Simulation summary

## AlN(10-10) with each surface Al terminated by one F and each surface N by one H, etch step *AlF + *NH + HF(g) + HF(g) → *AlF-F + *NH-H + HF(g) (HF splitting its H-F bond over AlF and NH, with a second HF as the proton's relay), in-plane cell area of 0.93 nm²
r²SCAN+rVV10 results
new Al-F bond length in the product: 1.75 Å
new N-H bond length in the product: 1.04 Å

## OH-terminated α-Al<sub>2</sub>O<sub>3</sub>(0001) (hydroxylated, 15.3 bridging groups per nm²), etch step *Al + *OH + HF(g) + NH3(g) → *Al-F + H2O(g) + NH3(g) (HF turning OH into H2O, with NH3 as the proton's relay), cell area 1.37 nm²
r²SCAN+rVV10 results
remark: a surface atom is also pulled from its site
new Al–F bond length in the product: 1.67 Å